We ran r²SCAN+rVV10 on W(CO)6 on the bare iridium (111) surface (coverage 0.98 per nm², intact) (remark: at best metastable, as a reacted form is lower in r2SCAN+rVV10) and found that its q_ads (Bader, net) is -0.44 e and its Φ(with adsorbate) − Φ(without adsorbate) is -0.30 eV.
When RhH(PF3)2 adsorbed on the Rh(111) surface is calculated with rev-vdW-DF2 (remark: a bond is so stretched that an adsorbate may be little more than its pieces; a ligand is bound by another atom than usual), the total net Bader charge summed over the adsorbate atoms is 0.07 e, the work function shift on adsorption at 1 adsorbate per 1.01 nm² is 0.00 eV and the top harmonic vibrational frequency of the adsorbed species is 1472 cm-1.
We ran rev-vdW-DF2 on CCHCHCCHCC adsorbed on the Ru(10-15) surface and found that its total net Bader charge summed over the adsorbate atoms is -1.58 e, its work function shift on adsorption at 1 adsorbate per 1.35 nm² is -0.33 eV and its top harmonic vibrational frequency of the adsorbed species is 3028 cm-1.
When adsorbed CCCCC on Si-terminated TaSi2(10-12) is calculated with rev-vdW-DF2, the total net Bader charge summed over the adsorbate atoms is -4.43 e, the work function shift on adsorption at 1 adsorbate per 1.53 nm² is -0.04 eV and the top harmonic vibrational frequency of the adsorbed species is 1355 cm-1.
We ran r²SCAN+rVV10 on HfCl4 on the bare tantalum (110) surface (coverage 0.81 per nm², intact) (remark: partly dissociated, with a bond stretched by over 18%) and found that its q_ads (Bader, net) is -1.59 e and its Φ(with adsorbate) − Φ(without adsorbate) is -0.72 eV.
When HfCp2Me2 adsorbed on amorphous SiO2 with 2.1 OSiMe3 and 2.1 OH per nm² (coverage 0.69 per nm², intact) is calculated with r²SCAN+rVV10 (remark: one small patch, and a learned potential made the glass; the surface is metastable, as it has a lower form), the q_ads (Bader, net) is 0.00 e and the vacuum level shift ΔE_vac due to adsorption is 0.43 eV.
When CH3N(C)CHC adsorbed on the Co(0001) surface is calculated with rev-vdW-DF2, the total net Bader charge summed over the adsorbate atoms is -0.82 e, the work function shift on adsorption at 1 adsorbate per 0.85 nm² is -1.13 eV and the top harmonic vibrational frequency of the adsorbed species is 3081 cm-1.
We ran rev-vdW-DF2 on the cyclo[CCHCHCHCHCH] surface species on molybdenum (110) and found that its total net Bader charge summed over the adsorbate atoms is -1.41 e, its work function shift on adsorption at 1 adsorbate per 1.12 nm² is -0.63 eV and its top harmonic vibrational frequency of the adsorbed species is 3055 cm-1.
We ran rev-vdW-DF2 on C2H5 adsorbed on the (010) surface of NiSi with mixed Ni/Si termination (lattice parameters b < a < c) and found that its total net Bader charge summed over the adsorbate atoms is -0.64 e, its work function shift on adsorption at 1 adsorbate per 1.16 nm² is -0.23 eV and its top harmonic vibrational frequency of the adsorbed species is 2997 cm-1.
We ran rev-vdW-DF2 on C2H5* on the Mo/N-terminated β-Mo2N(001) surface and found that its total net Bader charge summed over the adsorbate atoms is -0.40 e, its work function shift on adsorption at 1 adsorbate per 1.08 nm² is -0.15 eV and its top harmonic vibrational frequency of the adsorbed species is 2959 cm-1.
We ran rev-vdW-DF2 on CHC/IrSi(011), Si-terminated, axes b < a < c and found that its total net Bader charge summed over the adsorbate atoms is -1.63 e, its work function shift on adsorption at 1 adsorbate per 1.57 nm² is -0.15 eV and its top harmonic vibrational frequency of the adsorbed species is 3067 cm-1.
We ran rev-vdW-DF2 on TiI2* on Si-terminated TiSi2(021) (C49 phase, cell with a < c < b) and found that its total net Bader charge summed over the adsorbate atoms is 0.32 e, its work function shift on adsorption at 1 adsorbate per 1.36 nm² is 0.11 eV and its top harmonic vibrational frequency of the adsorbed species is 266 cm-1.
We ran r²SCAN+rVV10 on AlCl3 on the bare copper (111) surface (coverage 1.14 per nm², intact) and found that its q_ads (Bader, net) is -0.01 e and its Φ(with adsorbate) − Φ(without adsorbate) is 0.53 eV.
We ran r²SCAN+rVV10 on PH3 on amorphous HfO2 bearing 6.7 nm⁻² F (coverage 0.84 per nm², intact) (remark: one small patch, and a learned potential made the glass; the surface is metastable, as it has a lower form; a bond of the surface opens) and found that its q_ads (Bader, net) is 0.13 e and its vacuum level shift ΔE_vac due to adsorption is -0.56 eV.
When atomic H adsorbed on Al/Sc-terminated Al3Sc(111) precovered with 16.4 Al per nm² (1.16 nm² cell) is calculated with rev-vdW-DF2 (remark: the surface itself rearranges), the total net Bader charge summed over the adsorbate atoms is -0.69 e, the change in surface work function after adsorption is 0.22 eV and the top harmonic vibrational frequency of the adsorbed species is 1761 cm-1.
We ran r²SCAN+rVV10 on Sc(MeCp)3 adsorbed on hydroxylated α-Al2O3(0001), with 15.3 bridging OH per nm² (coverage 0.73 per nm², intact) (remark: partly dissociated, with a bond stretched by over 18%) and found that its q_ads (Bader, net) is -0.01 e and its vacuum level shift ΔE_vac due to adsorption is 0.16 eV.
We ran rev-vdW-DF2 on Ta(NH)Br4_ad on N-term. ε-TaN(10-11) and found that its total net Bader charge summed over the adsorbate atoms is -1.24 e, its work function shift on adsorption at 1 adsorbate per 1.12 nm² is 0.72 eV and its top harmonic vibrational frequency of the adsorbed species is 3309 cm-1.
We ran r²SCAN+rVV10 on acetylacetone (enol) adsorbed on a free monolayer of h-BN (coverage 0.74 per nm², intact) and found that its q_ads (Bader, net) is 0.00 e and its vacuum level shift ΔE_vac due to adsorption is -0.18 eV.
When SiH3Cl adsorbed on Si-terminated CoSi2(111) precovered with 16.1 Si per nm² (1.12 nm² cell) is calculated with rev-vdW-DF2, the total net Bader charge summed over the adsorbate atoms is -0.03 e, the change in surface work function after adsorption is -0.15 eV and the top harmonic vibrational frequency of the adsorbed species is 2191 cm-1.
When F2 adsorbed on Cl-terminated Si(100)-(2×1) with one Cl per dimer atom (coverage 0.85 per nm², intact) is calculated with r²SCAN+rVV10 (remark: at best metastable, as a reacted form is lower in r2SCAN+rVV10), the q_ads (Bader, net) is -0.06 e and the vacuum level shift ΔE_vac due to adsorption is 0.08 eV.
We ran rev-vdW-DF2 on the PO adsorbate on the Co/Si-terminated CoSi(100) facet and found that its total net Bader charge summed over the adsorbate atoms is -1.06 e, its work function shift on adsorption at 1 adsorbate per 1.17 nm² is 0.20 eV and its top harmonic vibrational frequency of the adsorbed species is 599 cm-1.
When adsorbed CH3N(CH2)CH3 on the Al-terminated γ-TiAl(110) surface is calculated with rev-vdW-DF2, the total net Bader charge summed over the adsorbate atoms is -0.83 e, the work function shift on adsorption at 1 adsorbate per 1.37 nm² is -0.54 eV and the top harmonic vibrational frequency of the adsorbed species is 3022 cm-1.
When H2O on amorphous Si3N4 bearing NH2 and NH at 4.3 and 4.3 per nm², respectively (coverage 0.86 per nm², intact) is calculated with r²SCAN+rVV10 (remark: one small patch, and a learned potential made the glass; the surface is metastable, as it has a lower form), the q_ads (Bader, net) is -0.06 e and the vacuum level shift ΔE_vac due to adsorption is 0.36 eV.
When adsorbed SiHF2 on Si-terminated Mo3Si(110) is calculated with rev-vdW-DF2, the total net Bader charge summed over the adsorbate atoms is -0.41 e, the work function shift on adsorption at 1 adsorbate per 1.35 nm² is 0.53 eV and the top harmonic vibrational frequency of the adsorbed species is 1527 cm-1.
We ran rev-vdW-DF2 on H/RuAl(100) (adatom, Al-terminated surface, preadsorbed F at 13.0 nm⁻²) (1.07 nm² cell) (remark: the surface itself rearranges) and found that its total net Bader charge summed over the adsorbate atoms is -0.34 e, its change in surface work function after adsorption is -0.05 eV and its top harmonic vibrational frequency of the adsorbed species is 1905 cm-1.
When SiBr2I adsorbed on Si-terminated ZrSi2(021) (axes c < a < b) is calculated with rev-vdW-DF2, the total net Bader charge summed over the adsorbate atoms is -0.59 e, the work function shift on adsorption at 1 adsorbate per 0.92 nm² is -0.42 eV and the top harmonic vibrational frequency of the adsorbed species is 420 cm-1.
We ran rev-vdW-DF2 on the Hf(CH3)2 adsorbate on the Hf/N-terminated HfN(100) facet and found that its total net Bader charge summed over the adsorbate atoms is -0.26 e, its work function shift on adsorption at 1 adsorbate per 1.03 nm² is -0.06 eV and its top harmonic vibrational frequency of the adsorbed species is 3009 cm-1.
We ran r²SCAN+rVV10 on HF on hydroxylated β-Ga2O3(010) with 5.8 μ1-OH and 5.8 bridging OH per nm² (coverage 0.73 per nm², intact) (remark: at best metastable, as a reacted form is lower in r2SCAN+rVV10) and found that its q_ads (Bader, net) is -0.08 e and its vacuum level shift ΔE_vac due to adsorption is 0.25 eV.
We ran rev-vdW-DF2 on the AlH3Cl adsorbate on the Al/Rh-terminated RhAl(110) facet and found that its total net Bader charge summed over the adsorbate atoms is -0.01 e, its work function shift on adsorption at 1 adsorbate per 1.01 nm² is 0.20 eV and its top harmonic vibrational frequency of the adsorbed species is 1901 cm-1.
We ran rev-vdW-DF2 on W((CH3)3CN)2 adsorbed on W(110) and found that its total net Bader charge summed over the adsorbate atoms is -0.97 e, its work function shift on adsorption at 1 adsorbate per 1.78 nm² is -0.95 eV and its top harmonic vibrational frequency of the adsorbed species is 3013 cm-1.
We ran rev-vdW-DF2 on the CHOH adsorbate on the Al/Ni-terminated NiAl(110) facet and found that its total net Bader charge summed over the adsorbate atoms is -1.12 e, its work function shift on adsorption at 1 adsorbate per 0.94 nm² is -0.39 eV and its top harmonic vibrational frequency of the adsorbed species is 3515 cm-1.
We ran rev-vdW-DF2 on chain-C6 adsorbed on Si-terminated PtSi(011) (axes b < a < c) (chain-C6: a chain of bare carbon atoms) and found that its total net Bader charge summed over the adsorbate atoms is -1.60 e, its work function shift on adsorption at 1 adsorbate per 1.58 nm² is 0.07 eV and its top harmonic vibrational frequency of the adsorbed species is 2073 cm-1.